Calculated properties

crystal & space group & system & functional & result & observed \\
\hline
hexagonal TaAl$_2$ & P6$_4$22, #181 & - & r2SCAN & theoretical density 7.840 g/cm^3; average nearest-neighbor distance 2.710 Å; a 4.988 Å; length of lattice vector c 6.927 Å; mean bond length between the Al site and its 10 nearest neighbours 2.819 Å & - \\
orthorhombic CoGa$_2$O$_6$ & Pnnm, #58 & AFM stacking of FM (001) layers & r2SCAN & theoretical density 5.308 g/cm^3; average nearest-neighbor distance 1.853 Å & - \\
orthorhombic Ca$_4$SSe$_3$ & Cmmm, #65 & - & r2SCAN & theoretical density 3.498 g/cm^3; average nearest-neighbor distance 2.925 Å; a 8.323 Å; lattice parameter b 11.77 Å; length of lattice vector c 4.161 Å; mean bond length between the Ca site and its 6 nearest neighbours 2.943 Å & - \\
GeSi2C2 & R3m & - & r2SCAN+rVV10 & theoretical density 3.878 g/cm^3; average nearest-neighbor distance 1.898 Å; a 3.084 Å; length of lattice vector c 47.66 Å; average distance from the Ge site to the atoms in its nearest-neighbour shell 1.955 Å & - \\
Mg2Ge & P4/nmm & - & r2SCAN & theoretical density 3.320 g/cm^3; average nearest-neighbor distance 2.694 Å; a 4.191 Å; length of lattice vector c 6.905 Å; minimum nearest-neighbour distance for Mg 2.670 Å & Mg2Ge (Fm-3m): density 3.09 g/cm³ (298 K) \\
orthorhombic Ca$_4$BiTe$_2$Br & Cmme, #67 & - & HSE06 & theoretical density 4.505 g/cm^3; average nearest-neighbor distance 3.134 Å; a 9.058 Å; lattice parameter b 12.66 Å; length of lattice vector c 9.061 Å & - \\
tetragonal VW$_2$ & I4/mmm, #139 & - & r2SCAN & theoretical density 15.47 g/cm^3; average nearest-neighbor distance 2.679 Å; a 3.109 Å; length of lattice vector c 9.298 Å; mean bond length between the W site and its 14 nearest neighbours 2.870 Å & - \\
orthorhombic Ta$_3$NbW$_2$Ag$_2$ & Pmm2, #25 & - & r2SCAN & theoretical density 14.62 g/cm^3; average nearest-neighbor distance 2.788 Å; a 3.287 Å; lattice parameter b 6.577 Å; length of lattice vector c 6.408 Å; mean bond length between the Ag site and its 8 nearest neighbours 2.889 Å & - \\
tetragonal Y$_2$Cu$_2$S$_5$ & P4$_2$/m, #84 & - & PBEsol & theoretical density 4.418 g/cm^3; average nearest-neighbor distance 2.426 Å; a 7.391 Å; length of lattice vector c 6.402 Å; mean bond length between the Y site and its 8 nearest neighbours 2.837 Å & - \\
orthorhombic V$_2$Pd & Cmcm, #63 & - & r2SCAN & theoretical density 8.393 g/cm^3; average nearest-neighbor distance 2.547 Å; a 4.282 Å; lattice parameter b 12.61 Å; length of lattice vector c 3.054 Å & - \\
monoclinic H$_4$NiO$_2$Br$_2$ & C2/m, #12 & - & PBEsol & theoretical density 3.608 g/cm^3; average nearest-neighbor distance 1.397 Å; a 7.463 Å; lattice parameter b 8.740 Å; length of lattice vector c 3.658 Å; conventional-cell β 100.9 ° & - \\
orthorhombic CoRuZrSi$_2$ & F222, #22 & - & r2SCAN & theoretical density 7.073 g/cm^3; average nearest-neighbor distance 2.395 Å; a 5.486 Å; lattice parameter b 9.532 Å; length of lattice vector c 16.56 Å; mean bond length between the Ru site and its 8 nearest neighbours 2.536 Å & - \\
trigonal Ge$_2$SnSSe$_2$ & P$\bar{3}$m1, #164 & - & r2SCAN & theoretical density 5.494 g/cm^3; average nearest-neighbor distance 2.804 Å; a 4.005 Å; length of lattice vector c 9.877 Å; mean bond length between the Ge site and its 6 nearest neighbours 2.779 Å & - \\
rhombohedral BaAgCl$_6$ & R$\bar{3}$m, #166 & - & r2SCAN & theoretical density 3.645 g/cm^3; average nearest-neighbor distance 2.543 Å; a 9.567 Å; length of lattice vector c 7.895 Å; average distance from the Cl site to the atoms in its nearest-neighbour shell 2.455 Å & - \\
rhombohedral InTi$_2$C & R$\bar{3}$m, #166 & - & r2SCAN & theoretical density 6.133 g/cm^3; average nearest-neighbor distance 2.350 Å; a 3.136 Å; length of lattice vector c 21.23 Å; mean bond length between the In site and its 12 nearest neighbours 3.081 Å & InTi2C (P63/mmc): density 6.19 g/cm³ (X-ray diffraction) \\
CdO & Fm-3m & +1% biaxial strain in the (001) plane & r2SCAN & theoretical density 8.103 g/cm^3; average nearest-neighbor distance 2.330 Å; minimum first-shell distance around O 2.330 Å; longest O–neighbour distance in the first coordination sphere 2.377 Å; strain perpendicular to the (001) plane -0.989 % & unstrained CdO (rock-salt, Fm-3m): density 8.15 g/cm³ \\